Formula	Case	Functional	Remark	Result
superlattice of alternating rutile TiO2 and HfO2 layers in the (110) orientation	1/1 cation-plane stacking, zero stress, Pm symmetry, ideal rutile axes a ≤ b	PBEsol	not checked against measurements; undoped rutile TiO2 comes out much too soft	mean Ti polar displacement ⟨ua⟩ 0.136 Å; mean Ti polar displacement ⟨ub⟩ 0.136 Å; polar displacement parallel to c averaged over titanium sites 0.075 Å
Ruddlesden-Popper Sr3Ti2O7 with 4 Sr replaced by Ca per 2 formula units	lowest arrangement found, stress-free, space group Cmc21, the ideal Ruddlesden-Popper cell's axes a ≤ b	LDA	not checked against measurements; includes local shifts around the defects	mean Ti polar displacement ⟨ua⟩ 0.053 Å; mean Ti polar displacement ⟨ub⟩ 0.053 Å; polar displacement parallel to c averaged over titanium sites 0.000 Å
superlattice of alternating rutile TiO2 and SiO2 layers in the (101) orientation	cation planes per layer: 1/1, stress: 0, space group: P21, axes: ideal rutile	LDA	not checked against measurements; undoped rutile TiO2 comes out much too soft	mean Ti polar displacement ⟨ua⟩ 0.000 Å; mean Ti polar displacement ⟨ub⟩ 0.111 Å; polar displacement parallel to c averaged over titanium sites 0.000 Å
perovskite BaTiO3:Zr (1 Zr_Ti per 8 f.u.)	R3m, stress-free, axes apc ≤ bpc ≤ cpc	LDA	not checked against measurements; includes local shifts around the defects	mean Ti polar displacement ⟨ua⟩ 0.088 Å; mean Ti polar displacement ⟨ub⟩ 0.088 Å; polar displacement parallel to c averaged over titanium sites 0.088 Å
perovskite SrTiO3:Ba (1 Ba_Sr per 4 f.u.)	(111) film at +2% biaxial strain, space group Pm, pseudocubic axes a ≤ b ≤ c	PBEsol	not checked against measurements; for one orientation of the dopants; omits the quantum motion that keeps real SrTiO3 non-polar; includes local shifts around the defects	mean Ti polar displacement ⟨ua⟩ 0.108 Å; mean Ti polar displacement ⟨ub⟩ 0.096 Å; polar displacement parallel to c averaged over titanium sites 0.096 Å
rutile TiO2 with 2 Ti replaced by Al and 1 oxygen vacancy in a supercell of 16 formula units	lowest-energy configuration found, (001) film under -1% biaxial strain, space group Cm, ideal rutile axes with a ≤ b	PBEsol	not checked against measurements; the rutile cell can't hold a distortion that may lower it; functionals disagree on whether it's polar; undoped rutile TiO2 comes out much too soft; includes local shifts around the defects	mean Ti polar displacement ⟨ua⟩ 0.034 Å; mean Ti polar displacement ⟨ub⟩ 0.034 Å; polar displacement parallel to c averaged over titanium sites 0.020 Å
anatase TiO2 with 4 Ta_Ti + 1 Ti vacancy per 12 f.u.	space group P1, fully optimized lattice, most stable atomic arrangement found, axes referred to ideal anatase with a ≤ b	PBEsol	not checked against measurements; includes local shifts around the defects	mean Ti polar displacement ⟨ua⟩ 0.015 Å; mean Ti polar displacement ⟨ub⟩ 0.008 Å; polar displacement parallel to c averaged over titanium sites 0.034 Å; ionic dipole moment per unit volume from formal charges 1.1 μC/cm²
perovskite SrTiO3 with 2 Gd substituting for Sr and 1 Sr vacancy per 4 formula units	configuration: lowest-energy found, stress: none, space group: Pm, axes: pseudocubic (a ≤ b ≤ c)	LDA	not checked against measurements; omits the quantum motion that keeps real SrTiO3 non-polar; includes local shifts around the defects	mean Ti polar displacement ⟨ua⟩ 0.037 Å; mean Ti polar displacement ⟨ub⟩ 0.121 Å; polar displacement parallel to c averaged over titanium sites 0.000 Å